| Compound | Symmetry | Case | Theory | Remark | Result |
|---|---|---|---|---|---|
| Si(100)-(2×1), with one Cl on each dimer atom | - | one impact of a neutral 25 eV Kr atom, incident along the normal, aimed at a point 0.1 Å from the highest Si atom, on a line that passes 0.75 Å from Cl 1.9 Å above the top and 0.10 Å from Si at the top, slab at 0 K, depths below the host's highest atom, negative above it | r2SCAN molecular dynamics | one trajectory, not a mean | projectile depth after 1.3 fs -5.69 Å; projectile depth after 9.8 fs -5.04 Å; projectile depth after 18.5 fs -4.39 Å; projectile depth after 27.4 fs -3.75 Å; projectile depth after 33.6 fs -3.37 Å; projectile depth after 40.3 fs -3.05 Å |
| α-cristobalite SiO₂(101) surface with 4.9 single silanol groups per nm² | - | C atom (in C4H12NO3Si; bonded to 3 H and N; one of 2 alike) of the adsorbed product of the step O-SiMe2(NMe2)* + O3 → O-SiMe(NMe2)(CH2-OOOH)* (earlier: SiMe2(NMe2)2 binds at O-H and loses NMe2 as HNMe2), surface coverage 0.61 nm⁻² | r2SCAN ΔSCF on r2SCAN+rVV10 geometries | not checked against measurements; the product may have lower forms | ΔEb(C 1s) vs. C bound to 3 H and one N in gaseous (CH3)2Si[N(CH3)2]2 0.15 eV |
| Mo | Im3̄m | B-F pair, with B interstitial and F substituting off-center for Mo,, supercell: 108 sites, separation: 1.47 Å, shared host neighbors: none, Mo neighbors: 5 for B, 5 for F | r²SCAN | not checked against measurements; may include binding to the vacancy beside F; the interaction reaches far, so further shells and periodic images may matter | Eb (positive if bound) 1.747 eV |
| SiH₃CH₃ adsorbate on the silicon-terminated (110) face of Mo₃Si already covered by 17.7 additional silicon atoms per square nanometer | - | lateral cell area: 1.35 nm² | r2SCAN+rVV10//rev-vdW-DF2 | the same calculation in rev-vdW-DF2 missed its lab check on clean surfaces; the search may have missed a lower arrangement of the layer | adsorption energy (negative values indicate binding) -0.42 eV |
| reactant complex (RC) for the abstraction RuF₅(g) + CH₃(g) → RuF₄(g) + CH₃F(g) | - | quintet | r2SCAN-D4//ωB97X-D3(BJ) | not checked against measurements | H − H(separated reactants) at 298 K -95.9 kJ/mol |
| In₀.₅Ga₀.₅As(110) with an overlayer of Al₂O₃ | - | Al atom (bonded to 1 F at 1.74 Å and 4 O at 1.82 to 1.89 Å; bonded to the added F; 2.4 Å into the amorphous Al2O3 from the interface) at an As dangling bond (backed by two Ga and one In) with added F (charge 0; 0.3 Å into the amorphous Al2O3 from the interface) in a stack | HSE06 ΔSCF | atoms' shifts narrowly missed their lab check; one small model of the interface; the alloy is an ordered stand-in; the passivant doesn't stay bonded at the defect; the defect has rebonded away from its first site; the frozen core made Al's shifts 12% off in test molecules | Al 2p BE shift vs. the same atom without the defect -0.56 eV |
| transition structure of aqueous In-O bond scission by water in the InCl₂(H₂O)-OIn(OH)₂(H₂O) cluster representing In₂O₃ | - | 3 further explicit waters, in pure water, hydrolysis; at this point: In-O breaks | B3LYP-D4/C-PCM | - | In–O distance to the leaving group 3.057 Å; magnitude of the unstable-mode frequency 80 cm-1 |
| antipolar o-ZrO₂ (Pbca) with 1.56% anion-site C doping compensated by V_O on 1.56% of O sites | - | fully relaxed Zr₃₂CO₆₂ supercell | HSE06 on r2SCAN+rVV10 geometries | not checked against measurements | calculated Eg (counting any defect levels) 3.31 eV |
| AsGa | F4̄3m | ordered N-for-As substitution (1 per 8 As sites), neutral Ga₈As₇N supercell, space group F4̄3m, uniaxial tension along [111], all other stress components relaxed | RPBE | the structure may change to another form before the highest stress | Cauchy stress at 5.3% tensile strain 2.18 GPa; Cauchy stress at 7.8% tensile strain 3.65 GPa; Cauchy stress at 10.3% tensile strain 5.12 GPa; Cauchy stress at 12.8% tensile strain 6.34 GPa; Cauchy stress at 15.3% tensile strain 7.15 GPa; Cauchy stress at 17.8% tensile strain 7.33 GPa |
| a free-standing (100) film of 6 cation layers cut from non-polar orthorhombic (Pbcn) ZrO2 | - | indexed on a 5.0 × 5.6 × 5.2 Å cell, with 1 HF taken up on each face per 29 Å² cell | r2SCAN+rVV10 | not checked against measurements; the Pbcn crystal isn't quite a minimum | effective coordination number in cation layer 1 from the surface, averaged over both faces 5.4; effective coordination number in cation layer 2 from the surface, averaged over both faces 6.0; effective coordination number in cation layer 3 from the surface, averaged over both faces 5.9 |
| zinc-blende CdS | - | point defect Bi(Cd) | r²SCAN | - | nearest-neighbour Bi–S distance, charge state 0 2.67 Å; off-center displacement of Bi (charge state 0) 0.73 Å |
| gaseous Ge(NHMe)4 | - | name: tetrakis(methylamino)germane | binary-encounter-Bethe (BEB) theory on G0W0 levels//ωB97X-D3(BJ) | not checked against measurements | Maxwellian electron-impact ionization rate coefficient at Te = 2 eV 9.3e-16 m³/s; Maxwellian electron-impact ionization rate coefficient at Te = 3 eV 6.5e-15 m³/s; Maxwellian electron-impact ionization rate coefficient at Te = 5 eV 3.8e-14 m³/s; Maxwellian electron-impact ionization rate coefficient at Te = 10 eV 1.9e-13 m³/s |
| a free-standing (-111) film of 5 cation layers cut from monoclinic (P21/c) Hf0.5Zr0.5O2 | - | Hf and Zr in alternate planes, with 4 × (O replaced by NH) on each face per 44 Å² cell | r2SCAN+rVV10 | not checked against measurements | ⟨dM–O⟩ for surface μ_4-O 2.18 Å; average q_Bader of surface O bound to 4 cations -1.36 e |
| wurtzite GaN | - | Fe(Ga)-B(Ga) pair, charge 0, C1 symmetry, local vibrational mode: the 6th highest of 7, in a phonon gap | r²SCAN | its lab check passed, but had no case like this | harmonic wavenumber ν̃ 454 cm-1; harmonic local-mode frequency with boron-10 substituted for the defect's boron-11 atom 458 cm-1 |
| amorphous In-Ga-Zn-O (In:Ga:Zn = 1:3:2) | - | O atom (neighbours Ga at 1.84 Å (which has 3 O), Ga at 1.89 Å (4 O), Zn at 2.01 Å (4 O); 1.87 Å from the defect) at an O vacancy with one H 3.8 Å away (charge -1; as H on metal; the missing O was bonded to 3 Ga; the metals nearest to the vacant site are Ga at 1.4 Å, In at 2.1 Å, Zn at 2.4 Å, Ga at 3.3 Å and Ga at 3.4 Å) | r2SCAN ΔSCF | not checked against measurements; a learned potential made the glass; metals trap two of the electrons, and in HSE06 such forms are almost never as stable as charge +1; without the cell's charged background, about 0.2 eV higher per unit of positive charge | O 1s core-level binding energy shift relative to the O average in the defect-free film -0.48 eV |
| clean RuAl(110) | - | Cl atom (in Cl3Nb; bonded to Nb; Cl-Nb 2.33 Å) of reacted NbCl5 (split into Cl3Nb (on Al and Ru) and 2 × Cl (on Al and Ru)), surface coverage 1.00 nm⁻² | RPBE ΔSCF on r2SCAN+rVV10 geometries | not checked against measurements; other products may be lower | ΔEB(Cl 2p3/2) + Φ(adsorbate-free surface), relative to the average over 5 Cl bonded to Nb in gaseous NbCl₅ -2.47 eV |
| Si3N4 on the polar faces of Al0.25Ga0.75N | - | N atom (bonded to 4 Si at 1.78 to 1.95 Å; 3.5 Å from the defect's centre; 3.5 Å into the amorphous Si3N4 from the interface at the metal face (0001) of Al0.25Ga0.75N) at an N vacancy (charge +3; 5.3 Å into the amorphous Si3N4 from the interface at the N face (000-1) of Al0.25Ga0.75N) in a stack | PBEsol ΔSCF on HSE06 geometries | atoms' shifts narrowly missed their lab check; one small model of the interface; includes a wider rearrangement of the stack; atoms move off their sites | N 1s BE shift vs. the same atom without the defect 2.40 eV; initial-state component of the N 1s CLS vs. the same atom in the defect-free cell 2.44 eV; ΔEB^final(N 1s), screening term only, vs. the same atom without the defect -0.04 eV |
| HfO2 | Pca21 | Si on Hf's site next to Ti on Hf's site, charge -3, spin 3/2, about C1 symmetry, nucleus: O with 1 Si at 1.67 Å, 1 Hf at 2.11 Å and 1 Ti at 2.20 Å, 2.2 Å from the atom with the most spin | r2SCAN on HSE06 geometries | a state with opposed spins is lower; the ground state is unsure; the electron may be partly the host's own | N↑ − N↓ in the atom's Voronoi cell 0.085 electrons |
| SiH₂I on tetragonal MoSi₂(112), Si-terminated, precovered with (CH₃)₃CN (2.4 nm⁻²) | - | lateral cell area: 1.65 nm² | r2SCAN+rVV10//rev-vdW-DF2 | the same calculation in rev-vdW-DF2 missed its lab check on clean surfaces | E_form (ref. SiH₄(g), HI(g), H₂(g)) -1.55 eV |
| reaction SiCl4* → SiCl3* + Cl* on Si-terminated IrSi(011) (axes b < a < c) precovered with 2.5 CH2CHCH2 per nm² | - | lateral cell area: 1.57 nm² | harmonic transition-state theory on r2SCAN+rVV10//rev-vdW-DF2 | the same calculation in rev-vdW-DF2 missed its lab check on clean surfaces' barriers; the barrier may be too high, as the path starts above the reactants' lowest state; may be too fast, as any rise to the separated fragments isn't counted | log10 k_fwd (s⁻¹) at 200 °C -4.6; log10 k_fwd (s⁻¹) at 300 °C -1.7; log10 k_fwd (s⁻¹) at 400 °C 0.4; log10 of the reactive sticking coefficient at 300 °C, neglecting site blocking by the layer -14.1 |
| the gas-phase dissociation Sn(OH)(iPr-amd) → Sn(iPr-amd) + OH | - | iPr-amd: N,N'-diisopropylacetamidinato | PBE0-D3(BJ)//ωB97X-D3(BJ) | not checked against measurements | 0 K bond dissociation energy 3.77 eV |
| the gas-phase protolysis Rh(EtCp)(chd) + PH3 → Rh(PH2)(chd) + EtCpH | - | EtCpH: 1-ethylcyclopentadiene, chd: 1,3-cyclohexadiene | ωB97M-V//ωB97X-D3(BJ) | this method missed its lab check on transition metals' reaction enthalpies | H(products) − H(reactants) at 298 K 179.2 kJ/mol; free enthalpy of reaction ΔrG at 100 °C and 1 bar 158.8 kJ/mol; free enthalpy of reaction ΔrG at 200 °C and 1 bar 153.0 kJ/mol; free enthalpy of reaction ΔrG at 300 °C and 1 bar 147.2 kJ/mol; free enthalpy of reaction ΔrG at 400 °C and 1 bar 141.3 kJ/mol |
| Ge(111), with one H on each top Ge atom | - | etch step (*Ge)SiBr3 + HCl(g) → *GeH + SiBr3Cl(g) (HCl breaking the last Si-Ge back bond), 1.25 nm² cell | r2SCAN+rVV10 | not checked against measurements | E_ads of the reactant (negative if bound) -0.21 eV; overall reaction energy (isolated reactants to isolated products) -0.24 eV; reaction energy before product desorption (relative to isolated reactants) -0.55 eV; desorption energy E_des of the volatile product 0.31 eV |
| NiSi | Pnma | Sb on Ni's site, rich limits set by the pure elements or spontaneous vacancies, ignoring other compounds | optB86b-vdW on r2SCAN geometries | not checked against measurements | dissolution energy of Sb from bulk Sb (Ni-rich) 4.94 eV; dissolution energy of Sb from bulk Sb (Si-rich) 3.96 eV |
| bare amorphous Al2O3 | - | surface Al atom (bonded to 3 O, and to C of the adsorbate; 0.1 Å below the adsorbate-free surface's top heavy atom) beside reacted InMe3 (split into C2H6In (on O) and CH3 (on Al)), coverage 0.90 per nm² | PBEsol ΔSCF on r2SCAN+rVV10 geometries | its lab check passed, but had no case like this; one small patch, and a learned potential made the glass; other products may be lower | XPS chemical shift of Al 2p3/2 from the substrate component -0.85 eV |
| Ir in place of one Si atom 3.0 Å below the Si-terminated NiSi2(111) surface | - | - | BEEF-vdW on rescaled rev-vdW-DF2 geometries | the same calculation in rev-vdW-DF2 missed its lab check on pure metals | Ir-for-Si substitution energy vs. solid iridium and silicon 0.18 eV; energy of the impurity at this site relative to the same kind of site 4.6 Å deep (negative means more stable here) 0.32 eV |
| near-interface Si dangling bond (back bonds: 2 Si, 1 O) in HfO₂ on Si(001) | - | 0.4 Å into the Si from interface 1, the upper (001) face of Si against HfO2, total charge 0, reaction: Si-H + H′2 → Si-H′ + HH′ | HSE06 | one path at one site in one model; this method missed its lab check | initial state (IS) energy with the noninteracting neutral passivated defect and H₂ gas molecule as the reference 0.27 eV; relative energy of the transition structure (zero: neutral passivated defect alone + gaseous H₂) 2.33 eV |
| Si₂H₆ on fluorinated r-SnO₂(110) with terminal and bridging F densities of 4.7 and 4.7 nm⁻² | - | coverage 0.78 per nm², reacted: split into SiH2F (with F from the surface, on F) and SiH4 (unbound), 1 Si-H and 1 Si-Si bonds opened and 1 Si-H bond formed | RPBE-D3//r2SCAN+rVV10 | not checked against measurements; electrons probably enter the slab's conduction band, so it's sensitive to the cell and method; depends on the slab's thickness; other products may be lower | reaction energy for chemisorption from the gas, with reaction at the surface (negative = exothermic) -2.45 eV |
| wurtzite AlN | - | Y(Al)-Si(Al) pair, charge 0, spin 1/2, about C1 symmetry, nucleus: Al with 4 N at 1.87 to 1.90 Å, 3.13 Å from the atom with the most spin | r2SCAN on HSE06 geometries | - | aluminum-27 nuclear quadrupole coupling eQV_zz/h -2.37 MHz; N↑ − N↓ in the atom's Voronoi cell 0.015 electrons |
| cubic GaP | - | Agᵢ migration, path: the lowest for long-range travel, charge +1 | GGA-PBEsol | not checked against measurements | activation energy for migration 0.38 eV |
| gas-phase ligand exchange Sc(acac)3 + BH3 → ScH(acac)2 + BH2OC(CH3)(CHC(CH3)(O)) | - | acac: acetylacetonate | ωB97X-D3(BJ) | - | R_Sc–O (reacting bond in reactant 1) 2.09 Å; MBO(Sc–O) for the reacting bond in the first reactant 0.92; net charge on the Sc atom in reactant 1 by Hirshfeld partitioning 0.54 e; internuclear distance of the reacting B–H bond in the second reactant 1.20 Å; second-reactant Mayer bond order for the B–H bond that undergoes reaction 0.98; Hirshfeld partial charge on the B atom of the second reactant 0.18 e |
| bilayer of H-WSeTe (Se-W-Te from the bottom) with its upper layer shifted 5/6 of the cell's long diagonal from AbA AbA stacking | - | sites lettered from the bottom, anions in capitals, AbA BcB is at 1/3 | r2SCAN+rVV10 | not checked against measurements | ΔE_tot w.r.t. AbA BcB stacking 50.66 meV per unit cell; interlayer distance between facing atomic planes 3.790 Å; ΔV (top vacuum − bottom vacuum) 1407.6 mV |